[r2SCAN] BaMgS2 [Pnma], (001) surface, 13.8 Å film (remark: doubtful: the cell's symmetry or starting geometry may have kept it from a lower structure): surface energy = 0.7 J/m²
[mBEEF] Rb2PdSSe [Imm2, No. 44], (100)-oriented surface, t_film = 3.7 Å (remark: doubtful: it includes the strain energy of another functional's geometry): surface energy = 0.5 J/m²
[HISS] CaRuSn [P4/nmm, No. 129], (100)-oriented surface, t_film = 6.8 Å (remark: doubtful: it includes the strain energy of another functional's geometry): surface energy = 1.4 J/m²
[HSE06] Cs2SrSn2S4 [C2/m], (100) surface, 7.9 Å film: surface energy = 0.1 J/m²
[TM] LiAuP2 [C2/m, No. 12], (010)-oriented surface, t_film = 11.3 Å (remark: doubtful: it includes the strain energy of another functional's geometry): surface energy = 1.0 J/m²
[SevenNet-l3i5 (machine-learned potential)] YCoGe2 [Cmcm, No. 63], (001)-oriented surface, t_film = 8.2 Å: surface energy = 1.0 J/m²
[HSE06] Pt4Ag [R-3m, No. 166], (10-11)-oriented surface, t_film = 7.2 Å (remark: doubtful: it includes the strain energy of another functional's geometry): surface energy = 1.8 J/m²
[HSE06] strontium trisulfide (SrS3) [Aea2, No. 41], (100)-oriented surface, t_film = 6.7 Å: surface energy = 0.3 J/m²
[HISS+SOC] Y3PtAl3Ge2 [P-62m, No. 189], (10-10)-oriented surface, t_film = 12.0 Å (remark: doubtful: it includes the strain energy of another functional's geometry): surface energy = 1.0 J/m²
[HSE06] Sr3PdSn3Bi2 [P-62m, No. 189], (10-10)-oriented surface, t_film = 14.1 Å (remark: doubtful: it includes the strain energy of another functional's geometry): surface energy = 0.4 J/m²
[SOGGA] trinickel boride (Ni3B) [I-4, No. 82], (100)-oriented surface, t_film = 8.3 Å (remark: doubtful: it includes the strain energy of another functional's geometry): surface energy = 2.8 J/m²
[PBEsol] PuOs2Si2 [I4/mmm, No. 139], (100)-oriented surface, t_film = 8.2 Å: surface energy = 2.5 J/m²
[r2SCAN] Au4InSn2 [Pbam, No. 55], (010)-oriented surface, t_film = 5.2 Å: surface energy = 0.6 J/m²
[SG4] VW2GeSi5 [Fmm2, No. 42], (010)-oriented surface, t_film = 13.6 Å (remark: doubtful: it includes the strain energy of another functional's geometry): surface energy = 2.7 J/m²
[PBEsol] MgNi4P2 [R-3m, No. 166], (10-11)-oriented surface, t_film = 9.7 Å: surface energy = 1.7 J/m²
[LDA] Ni2AgSi [P4/mmm, No. 123], (110)-oriented surface, t_film = 5.8 Å (remark: doubtful: it includes the strain energy of another functional's geometry): surface energy = 1.8 J/m²
[vdW-DF2] V7Ru [I4/mmm], (100) surface, 10.5 Å film (remark: doubtful: it includes the strain energy of another functional's geometry): surface energy = 2.2 J/m²
[r2SCAN] K2CaBr4 [C2/m, No. 12], (100)-oriented surface, t_film = 12.2 Å: surface energy = 0.2 J/m²
[r²SCAN+D3(BJ)] gallium(III) arsenide (GaAs) [P4_2/mnm, No. 136], (100)-oriented surface, t_film = 13.8 Å: surface energy = 0.6 J/m²; vs observed: GaAs (F-43m): surface energy = 0.76 J/m² (single crystal, (110) face, double cantilever beam)
[SevenNet-l3i5 (machine-learned potential)] Cd2HgO3 [R-3m, No. 166], (10-10)-oriented surface, t_film = 4.9 Å: surface energy = 0.8 J/m²
[HSE06] Rb2AgTaS4 [Fddd], (010) surface, 13.5 Å film: surface energy = 0.2 J/m²
[r2SCAN] CdAs2 [P41212], (001) surface, 15.4 Å film: surface energy = 0.3 J/m²
[r2SCAN] La2RuFeSi4 [Amm2], (010) surface, 8.4 Å film (remark: doubtful): surface energy = 1.5 J/m²
[vdW-DF3-opt2] Sr2PdNiAs4 [Amm2, No. 38], (110)-oriented surface, t_film = 7.8 Å (remark: doubtful: it includes the strain energy of another functional's geometry): surface energy = 0.9 J/m²
[r2SCAN] HfNb2TiO8 [Imm2, No. 44], (100)-oriented surface, t_film = 10.1 Å (remark: doubtful: a label or description may not fit the structure that was computed): surface energy = 0.9 J/m²
[PBEsol] CsNaMgO2 [C2/c], (001) surface, 9.7 Å film: surface energy = 0.7 J/m²
[HISS] MnFe2Ni [R-3m, No. 166], (11-20)-oriented surface, t_film = 4.9 Å (remark: doubtful: it includes the strain energy of another functional's geometry): surface energy = 1.4 J/m²
[MACE-MPA-0 (machine-learned potential)] V5Se4 [I4/m, No. 87], (101)-oriented surface, t_film = 12.3 Å: surface energy = 1.0 J/m²
[r2SCAN] MnFeAl [P4/nmm, No. 129], (100)-oriented surface, t_film = 7.0 Å: surface energy = 2.0 J/m²
[BEEF-vdW] Mg4GaSn5 [P4/mmm, No. 123], (110)-oriented surface, t_film = 9.4 Å (remark: doubtful: it includes the strain energy of another functional's geometry): surface energy = 0.4 J/m²
[HSEsol] VPdS2 [P-6m2, No. 187], (11-20)-oriented surface, t_film = 4.6 Å (remark: doubtful: it includes the strain energy of another functional's geometry): surface energy = 1.2 J/m²
[PET-OMat-S (machine-learned potential)] V [Im-3m], (10-11) surface, 10.2 Å film: surface energy = 2.4 J/m²; vs observed: V (bcc, Im-3m): mean surface energy = 2.5 J/m²